Computed values

## Hf1 O4 Zr1(010) surface (Pc, monoclinic), 5.2 Å film
PBE results
remark: doubtful: it includes the strain energy of another functional's geometry
specific surface energy: 1.02 J/m2

## Mg1 O2 Zn1(110) surface (P4/mmm, tetragonal), 4.2 Å film
SevenNet-0 (machine-learned potential) results
specific surface energy: 0.74 J/m2